CsAgSnCl6 (P312) / HSE06 (remark: without LO-TO splitting) / highest optical phonon frequency at Γ 301 cm⁻¹
Hg3SSe2 (P3m1) / r2SCAN / mass per unit volume 7.719 g/cm^3 / mean nearest-neighbour (NN) spacing 2.629 Å / length of lattice vector a 4.310 Å / unit cell dimension c 21.18 Å / mean Hg-site bond distance (CN = 4) 2.643 Å
Na2Li3InO4 (C2) / GAM (remark: doubtful: it includes the strain energy of another functional's geometry) / mixing enthalpy with respect to C2/m Li5InO4 and C2/m Na5InO4 30.83 meV/atom
Ti2PtAl3 (R-3m) / vdW-DF-cx / V/N 16 Å3/atom
AlAgCu4 (F-43m) / PET-OMAD-S (machine-learned potential) / V/N 13 Å3/atom
PdCu2 (C2/m) / SOGGA / electronic density of states near the Fermi level (within about 0.2 eV) 0.356 states/eV per atom
VHf2NbC4 (Cmmm) / PBEsol (remark: without LO-TO splitting) / highest optical phonon frequency at Γ 766 cm⁻¹
SrTaIr (P4/nmm) / MS-B86bl / V/N 26 Å3/atom
Fe3PbGe2 (P-6m2) / AM05 (remark: doubtful: it includes the strain energy of another functional's geometry) / formation energy 0.1 eV atom⁻¹
In5Al3N8 (Cm) / r2SCAN+SOC / calculated VBM–CBM gap 0.9 eV
AlB3N4 (P-4m2), +3% uniaxial strain along [110], other dimensions held / PET-OMat-S (machine-learned potential) / strain energy per atom 10.53 meV/atom / uniaxial stress (+ tensile, − compressive) 16.15 GPa
HfZrZn2 (Fm-3m) / HSE06 / V/N 18 Å3/atom
Zr3In (Pmmm) / HSE06 (remark: without LO-TO splitting) / highest optical phonon frequency at Γ 180 cm⁻¹
Pt4Zn (I4/m) / r2SCAN / mass per unit volume 18.77 g/cm^3 / mean nearest-neighbour (NN) spacing 2.716 Å / length of lattice vector a 6.162 Å / unit cell dimension c 3.940 Å / mean Zn-site bond distance (CN = 12) 2.761 Å
WHfMo2S8 (P-6m2), on the lattice of WTiMo2S8 / rVV10 (remark: without LO-TO splitting) / highest optical phonon frequency at Γ 437 cm⁻¹
Al5As2Sb3 (R3m) / LAK (remark: doubtful: it includes the strain energy of another functional's geometry) / formation energy -0.3 eV atom⁻¹